DFT results

Li1 O6 Os1 W1 (P4̄2₁m) by r2SCAN+U -> magnetic moment 0.0 μB/atom
Be1 Pt2 Si1 Ti2 (P2₁/m) by r2SCAN+rVV10 -> formation energy -0.9 eV/atom
barium hexafluorohafnate (Pmma) by r2SCAN+rVV10 -> volume 13 Å³/atom
spinel CoRh₂S₄, transition: Néel by r2SCAN fit to orders -> Curie-Weiss temperature by the fit to orders -421 K, magnon bandwidth by the fit to orders 73 meV, magnon speed by the fit to orders 34.5 km/s [observed: Curie-Weiss temperature -400 K (spinel, Curie-Weiss range 450-800 K)]
Au1 F6 V1 (P2/m) by r2SCAN+U -> density 4.57 g/cm³, energy above competing phases 80 meV/atom
Ba1 Cr1 I6 Rb2 (P1̄) by r2SCAN+rVV10 (remark: the magnetic order is undecided) -> largest atomic moment 3.70 μB, magnetisation 0.00 T, lead of parallel spins over the best other order 0.0 meV per magnetic atom
CsV2NSe2 (P4/mmm) by r2SCAN+rVV10 -> density 5.46 g/cm³, energy above competing phases 57 meV/atom, cohesive energy 4.72 eV/atom, states at Fermi level 0.36 per eV per atom
Al1 Sn1 Th2 (Fm3̄m) by DFT-r2SCAN -> density 9.06 g/cm³, energy above competing phases 319 meV/atom, cohesive energy 4.93 eV/atom, states at Fermi level 1.13 per eV per atom